Simulation summary

formula, symmetry, system, theory, remark, result
stannite Cu2ZnSiTe4, I-42m, -0.75% uniaxial strain along [110], GGA-PBEsol, -, strain-induced change in total energy 0.328 meV per atom; longitudinal stress in uniaxial tension (+) or compression (−) -0.540 GPa
bulk Janus 3R-MoSSe, -, biaxially strained by +1.5% in the (0001) plane, r2SCAN+D3(BJ), -, strain-induced change in total energy 6.344 meV per atom; mean biaxial stress (tension positive) 3.636 GPa
TiSi4TaC6, P3m1, biaxially strained by +1.2% in the (10-10) plane, r2SCAN+SOC, -, strain-induced change in total energy 4.699 meV per atom; mean biaxial stress (tension positive) 5.398 GPa
ThNBr, P4/nmm, biaxially strained by -1.5% in the (001) plane, GGA-PBEsol, doubtful: it relaxed to a cell whose proportions differ from the given one's by over 8%, strain-induced change in total energy 3.966 meV per atom; mean biaxial stress (tension positive) -1.988 GPa
Sc3In3GaN7, R3m, -0.5% biaxial strain in the (0001) plane, r²SCAN, -, strain-induced change in total energy 0.855 meV per atom; mean biaxial stress (tension positive) -2.386 GPa
ZnGa2SiAs4, I-42m, "+2% biaxial strain in the (100) plane, other dimensions held", OFR2, -, strain-induced change in total energy 8.446 meV per atom; mean biaxial stress (tension positive) 3.247 GPa
TiSnPtS6, P3m1, "[1-100], [11-20] shear strain component = +3.6%", PET-MAD-S 1.6+D3(BJ) (machine-learned potential), -, strain-induced change in total energy 4.175 meV per atom; shear component of the stress tensor 1.880 GPa
GaAlBAs3, P3m1, +3% biaxial strain in the (0001) plane, r²SCAN, -, strain-induced change in total energy 19.13 meV per atom; mean biaxial stress (tension positive) 4.906 GPa
In2AlGaP3As, Cm, -1% biaxial strain in the (010) plane, GFN1-xTB (tight binding), -, strain-induced change in total energy 1.709 meV per atom; mean biaxial stress (tension positive) -1.174 GPa
Cu2ZnSnSeTe3, Cm, biaxially strained by +3% in the (001) plane, PET-OMat-S (machine-learned potential), -, strain-induced change in total energy 8.607 meV per atom; mean biaxial stress (tension positive) 1.591 GPa
wurtzite GaAs, P63mc, biaxially strained by +3% in the (11-20) plane, PET-OMAD-S+D3(BJ) (machine-learned potential), -, strain-induced change in total energy 17.38 meV per atom; mean biaxial stress (tension positive) 4.069 GPa
wurtz-stannite Ag2CdSiS4, -, biaxially strained by -2.4% in the (010) plane, GGA-PBEsol, -, strain-induced change in total energy 5.754 meV per atom; mean biaxial stress (tension positive) -1.707 GPa
YSc2In2N5, Cm, biaxially strained by +3% in the (001) plane, MACE-MPA-0 (machine-learned potential), -, strain-induced change in total energy 21.49 meV per atom; mean biaxial stress (tension positive) 8.380 GPa
ordered In0.6Ga0.4P0.8Sb0.2, Cm, "[100], [010] shear strain component = +0.75%", DFT-LDA, -, strain-induced change in total energy 0.124 meV per atom; shear component of the stress tensor 0.219 GPa
ordered Ga0.5In0.5As0.5Sb0.5, P3m1, biaxially strained by -0.75% in the (11-20) plane, PBE0+SOC, -, strain-induced change in total energy 1.370 meV per atom; mean biaxial stress (tension positive) -0.994 GPa
L12 TiPd3, Pm-3m, -1% biaxial strain in the (001) plane, SevenNet-l3i5 (machine-learned potential), -, strain-induced change in total energy 2.004 meV per atom; mean biaxial stress (tension positive) -2.158 GPa